Simulation summary

rock salt ZnO with Li on 16.7% of the cation sites and Ga on 16.7% of the cation sites, stress-free, one quasi-random Zn32Li8Ga8O48 cell by r2SCAN+rVV10 (remark: not checked against measurements) → a 4.213 Å
monoclinic HfO2 with a fluorinated (001) face carrying bridging fluorine at an areal density of 7.6 nm⁻², surface Hf atom (bonded to 4 O and 2 F, and to O of the adsorbate; 1.1 Å below the adsorbate-free surface's top heavy atom) beside intact adsorbed O3, coverage 0.95 per nm² by PBEsol ΔSCF on r2SCAN+rVV10 geometries (remark: its lab check passed, but had no case like this; one of several forms of this termination; the surface is metastable, as it has a lower form; its calibration, in a metal, may not carry over; less sure for a transition metal in a compound) → Hf 4f7/2 binding energy (referenced to the vacuum level of the adsorbate-free surface, calibrated to one measured line) 22.31 eV
tantalum diboride (TaB2) in P6/mmm, #191, Re_Ta center by RPBE on r2SCAN geometries (remark: not checked against measurements) → Re impurity formation energy, referenced to bulk Re and bulk Ta 2.51 eV
adsorbed Si2H6 → adsorbed SiH3SiH2 + adsorbed H on Co/Si-terminated CoSi(100) bearing 2.6 acac ligands per nm², 1.56 nm² cell, acac: acetylacetonate by r2SCAN+rVV10//rev-vdW-DF2 (remark: not checked against measurements; the surface itself rearranges; the layer rearranges into a higher form than its reference, and a lower one may exist; it may split as it lands; the slab's lower magnetic state isn't used) → ΔE_rxn (species adsorbed separately) -0.61 eV
indium phosphide (InP), Cd_In–H_i complex, charge 0, C3v symmetry, local vibrational mode: the 2nd highest of 3 found about its light atoms, a bend or wag of H across its bond to P, 2-fold degenerate by r2SCAN → mode kinetic energy fraction on the defect H 0.83, mode KE fraction on one P (1.41 Å from defect H) 0.14
amorphous indium-gallium oxide (3:1 In:Ga), Ga atom (bonded to 4 O; 2.56 Å from the defect) at an O vacancy (charge +2; the missing O was bonded to 2 In and 1 Ga; nearest metals Ga at 2.3 Å, In at 2.5 Å, In at 2.5 Å, Ga at 2.6 Å and In at 2.9 Å) by HSE06 on r2SCAN geometries (remark: such values missed their lab check; a learned potential made the glass) → C_Q (e²qQ/h) of ⁷¹Ga 23.2 MHz
reaction CH4* → CH3* + H* on Si-terminated tetragonal WSi2(112) precovered with 4.8 CH3 per nm², 1.24 nm² cell by RPBE//rev-vdW-DF2 → energy barrier for the surface reaction from the adsorbed initial state 2.65 eV, reverse activation barrier from the separately adsorbed products 1.49 eV, TS energy vs. gas-phase reactant 2.75 eV, change in transition-state energy from the clean surface, with both energies relative to the gas 1.11 eV
WSi2N4 homobilayer, layers parallel, sliding from AbBcBbA BcCaCcB into AbBcBbA CaAbAaC stacking, under a vertical pressure of 8 GPa, sites lettered from the bottom, anions in capitals by rev-vdW-DF2 (remark: not checked against measurements; this method probably binds layers somewhat too strongly) → interlayer sliding barrier 38.83 meV per unit cell, interlayer slip barrier per unit interface area 5.299 meV/Å²
additional iridium atom in the amorphous AlN matrix, charge +1, mean over cells by PBEsol on r2SCAN geometries (remark: not checked against measurements; a learned potential made the glass; a lower path may be missing; an electronic state is unsure) → overall barrier to travel 10 Å from the most stable position 3.51 eV
amorphous indium-zinc oxide (1:5 In:Zn), Zn atom (bonded to 4 O; 2.69 Å from the defect) at an O vacancy holding two H (charge 0; as two H on metals; the missing O was bonded to 2 In and 2 Zn; nearest metals Zn at 1.9 Å, In at 2.2 Å, In at 2.5 Å, Zn at 2.7 Å and Zn at 3.6 Å) by LAK on r2SCAN geometries (remark: such values missed their lab check; a learned potential made the glass; the sign means little, as η is near 1) → ⁶⁷Zn quadrupolar coupling constant C_Q 26.0 MHz
unpassivated IrO2(110) surface, etch step CCl4(g) → CCl3 (on 1 Ir) + Cl (on 1 Ir), where the CCl3 is held only through its Cl, with no bond from its C to the surface (CCl4 breaking its C-Cl bond), 1.20 nm² cell by rev-vdW-DF2//r2SCAN+rVV10 (remark: not checked against measurements) → E(TS) − E(adsorbed state) 0.17 eV, energy of the transition state relative to the isolated reactants -1.46 eV, maximum energy climb along the reaction path, from any state to a later one 0.21 eV
aqueous-phase reaction Ga(OH)F(H2O)-NHGa(OH)2(H2O) + H2O2 breaking the Ga-N bond but not the O-O bond of H2O2 (cluster model of GaN), 3 further explicit waters, etchant at 1 mol/L, a path on which the metal first binds the new group by r2SCAN-D4/SMD//B3LYP-D4 (remark: this method missed its lab check; includes the metal's uptake of water; the metal may hold too few waters; forms with a further bridge, which can be much lower, were left out) → relative Gibbs energy of the pre-reactive complex (25 °C, separated reactants as zero) -18.3 kJ/mol, Gibbs energy of activation for TS1 measured from the separated reactants (Ga-O formation and H transfer, 25 °C) 20.7 kJ/mol, Gibbs free energy change from the separated reactants to the bond-intact intermediate bearing a new non-water ligand on the metal center at 25 °C -9.1 kJ/mol, Gibbs free energy change ΔG on going from the separated reactants to the second TS (Ga–N scission) at 25 °C 51.7 kJ/mol, ΔG(separated reactants → product complex) at 25 °C -22.2 kJ/mol
normal-density SiO2 continuous random network generated by bond switching, one Cl2 molecule by transition-state theory on rev-vdW-DF2 on r2SCAN+rVV10 geometries (remark: not checked against measurements; the glass is a bond-switching model; may hold only below about 10^4 Pa; uncertain by an order of magnitude or more; a real film may be far more permeable) → log10 permeability in mol/(m s Pa) at 25 °C (dilute-gas limit, median of 5 cells) -44.2
Si4O5N2/Si(001) interface, Si atom (bonded to 2 O at 1.65 to 1.68 Å, 1 N at 1.79 Å and 1 Si at 2.43 Å; 2.1 Å from the defect's centre; 1.5 Å into the amorphous Si4O5N2 from the interface) at an O vacancy with added H (charge +1; 0.1 Å into the Si from the interface) in a stack by PBEsol ΔSCF on HSE06 geometries (remark: atoms' shifts narrowly missed their lab check; one small model of the interface; the frozen core made Si's shifts 12% too large in test molecules; includes this model's interface dipole) → Si 2p BE shift (zero at the mean line inside defect-free Si) 3.27 eV, initial-state (IS) core-level shift ΔEIS of Si 2p, with the mean binding energy inside the defect-free silicon taken as zero 2.27 eV, ΔBE(Si 2p), final-state term, w.r.t. mean line inside defect-free Si 1.00 eV
Al_Sn in free-standing monolayer SnO by HSE06 (remark: such sites, shapes and spins missed their lab check) → total spin magnetisation (q = -1) 0.0 μB, shortest Al–O bond length, charge state -1 1.70 Å, Bader charge on Al (q = -1) 2.55 e
(001)-oriented CuCl2 surface, reaction Cu* + 2 Cl* + SMe2(g) → Cu vacancy + CuCl2(SMe2)(g) at a top Cu atom (originally bonded to 4 Cl), 1.67 nm² cell by HSE06-D3(BJ)//r2SCAN+rVV10 (remark: not checked against measurements; a lower magnetic state may exist; its electronic state is in doubt) → overall reaction energy per atom removed 2.35 eV
adsorbed SiF4 on fluorinated bixbyite-phase Y2O3(111) with a bridging F density of 3.1 nm⁻², coverage 0.52 per nm², intact by RPBE-D3//r2SCAN+rVV10 (remark: not checked against measurements) → adsorption energy, negative when adsorption is favourable -1.33 eV
reaction SiH4* + Cl* → SiH3* + HCl* on Ru/Si-terminated CsCl-type RuSi(110) precovered with 7.2 Cl per nm², 0.97 nm² cell by rev-vdW-DF2 (remark: this method missed its lab check on clean surfaces' barriers; the surface itself rearranges; the layer rearranges into a higher form than its reference, and a lower one may exist; it binds differently on the clean surface; the clean surface's value is doubtful) → change in transition-state energy from the clean surface, with both energies relative to the gas 1.09 eV
H-terminated InN(0001), reaction AlCH3(g) + H* → AlH(CH3)* (insertion in a surface bond) at a surface In atom, H on three top atoms in four, 1.30 nm² cell by RPBE//r2SCAN+rVV10 (remark: not checked against measurements; a carrier lies partly on the slab's underside) → adsorption energy before reaction, E(adsorbed) − E(separated) -1.52 eV, E_rxn (product vs. separated reactants) -1.74 eV
tetragonal P4mm PbZr0.5Ti0.5O3(001) ferroelectric capacitor with Pt(001) electrodes under short-circuit boundary conditions, 16 cation planes thick, ending in (Zr,Ti)O2 below and PbO above, ordered alloy, fcc Pt strained to fit the film, abrupt single-domain model, polarized away from the top interface, planes counted from the interface that the polarization points away from by r2SCAN+rVV10 (remark: not checked against measurements) → out-of-plane polar cation–anion displacement in cation layer 7 0.43 Å, out-of-plane polar cation–anion displacement in cation layer 8 0.32 Å, out-of-plane polar cation–anion displacement in cation layer 9 0.43 Å, out-of-plane polar cation–anion displacement in cation layer 10 0.32 Å, out-of-plane polar cation–anion displacement in cation layer 11 0.43 Å, out-of-plane polar cation–anion displacement in cation layer 12 0.32 Å
theta-alumina, N_O–H_i complex, charge +1, spin 1/2, on the O site with 3 Al at a mean 1.79 Å, about C1 symmetry, nucleus: O with 3 Al at 1.75 to 1.87 Å, 2.9 Å from the atom with the most spin by DD-PBE0 on HSE06 geometries (remark: this charge is never the stable one) → isotropic hyperfine parameter a for ¹⁷O -4.21 MHz, anisotropic ¹⁷O hyperfine coupling constant b (A∥ = a + 2b) -3.55 MHz, ¹⁷O quadrupolar coupling constant CQ 3.72 MHz, ∫(ρ↑ − ρ↓) dV over the atom's Voronoi cell 0.020 electrons
thermal ALD of CuAl2 on Al/Cu-terminated θ-CuAl2(101) from Cu(hfac)(vtms), then AlCl3, then H2, doses: 10 Pa for 2 s then 100 Pa for 10 s then 100 Pa for 10 s, with 5 s purges, hfac: hexafluoroacetylacetonate, vtms: vinyltrimethylsilane, SiC5H12 by a mean-field microkinetic model on RPBE//rev-vdW-DF2 (worse than guessing on published processes) (remark: this model missed its lab check; the precursor already loosens a ligand as it lands; the model has no sink for the precursor's carbon, so any that stays limits growth; saturation is unsure, as dense layers rebuild the surface; no growth of CuAl2, with solid C favoured; that may be false, as this functional puts deposition too far uphill; the amount may depend on the film's assumed reach; not yet steady) → net areal density of Al atoms added per cycle at 200 °C -0.013 atoms/nm², net areal density of Cu atoms added per cycle at 200 °C 0.00 atoms/nm²
AlP (F-43m) with Be on 1.56% of the Al sites (3.8×10²⁰ cm⁻³), periodic array of neutral dopants, at the undoped r2SCAN lattice, no spin-orbit coupling by TASK on r2SCAN geometries (remark: the same calculation in HSE06 missed its lab check) → theoretical shift in bandgap energy from the undoped to the doped crystal (host-like band edges) -0.029 eV
C in Fd-3m, As on C's site next to interstitial C, charge +2, spin 1/2, about Cs symmetry, nucleus: C with 3 C at 1.40 to 1.49 Å and 1 As at 1.82 Å, 2.15 Å from the atom with the most spin by r2SCAN on HSE06 geometries (remark: in a test radical the isotropic part was over 25% off the all-electron value) → isotropic ¹³C hyperfine coupling constant 85.9 MHz, ¹³C anisotropic hyperfine parameter b (A∥ = a + 2b) 11.6 MHz